First-principles data

We ran HSE06 hybrid DFT on Sn substituting for Pb in pyrite-type PbO2 (Pa-3) (1 in 16) and found that its theoretical HOMO-LUMO gap is 0.000 eV.
When a neutral native Ge interstitial (Geᵢ) in trigonal SnGeS₂Se₂ (P3m1) (periodic cell with 24 atoms) is calculated with DFT-LDA, the theoretical HOMO-LUMO gap is 0.000 eV.
When Ga incorporated on the Zn sublattice (Ga_Zn) (site 2 of 3) in trigonal Cd₃Zn₃Se₅Te (P3m1) (1 in every 12 substituted) is calculated with HSE06 hybrid DFT, the theoretical HOMO-LUMO gap is 0.000 eV.
We ran HSE06 hybrid DFT on Sn incorporated on the Bi sublattice (Sn_Bi) in hexagonal K₃Bi (P6₃/mmc) (1 in every 6 substituted) (remark: doubtful: the moment doesn't fit the electron count, so bands are partly filled on this k-mesh) and found that its theoretical HOMO-LUMO gap is 0.000 eV, its M_tot per cell is 1.25 Bohr magnetons and its largest local magnetic moment (spin contribution) is 0.625 Bohr magnetons.
We ran r2SCAN+rVV10 on P substituting for S (site 2 of 2) in HfSn4S2Se8 (P3m1) (25% P) (remark: doubtful: the cells may differ in a second way, such as a distortion that only some of them made, so their differences needn't come from the stated change) and found that its theoretical HOMO-LUMO gap is 0.000 eV.
We ran DFT (PBEsol) on Cu incorporated on the Co sublattice (Cu_Co) (site 2 of 2) in trigonal CaCo₂P₂ (P3₂21) (1 in every 12 substituted) and found that its theoretical HOMO-LUMO gap is 0.000 eV.
When Ba substituting for La in LaSbP2 (Cm) (11.1% Ba) is calculated with HSE06 hybrid DFT, the theoretical HOMO-LUMO gap is 0.000 eV.
We ran HSE06 hybrid DFT on Se incorporated on the P sublattice (Se_P) (site 1 of 3) in triclinic Ga₆NP₃As₂ (P1) (1 in every 6 substituted) and found that its theoretical HOMO-LUMO gap is 0.000 eV.
When a neutral P vacancy (site 3 of 4) in In2PAs (P3m1) (48-atom cell) is calculated with HSE06 hybrid DFT, the theoretical HOMO-LUMO gap is 0.000 eV and the largest local magnetic moment (spin contribution) is 0.110 Bohr magnetons.
When Sb incorporated on the Al sublattice (Sb_Al) in Ti₄AlN₃ MAX phase (25% Sb doping) is calculated with HSE06 hybrid DFT, the theoretical HOMO-LUMO gap is 0.000 eV.
When In incorporated on the vanadium sublattice (In_V) in trigonal MoVTe₄ (P-3m1) (1 in every 6 substituted) is calculated with r2SCAN0 (remark: doubtful: the moment doesn't fit the electron count, so bands are partly filled on this k-mesh), the theoretical HOMO-LUMO gap is 0.000 eV, the M_tot per cell is 8.5 Bohr magnetons and the largest local magnetic moment (spin contribution) is 2.357 Bohr magnetons.
We ran DFT (PBEsol) on F incorporated on the N sublattice (F_N) in rock-salt YN (6.25% F doping) and found that its theoretical HOMO-LUMO gap is 0.000 eV.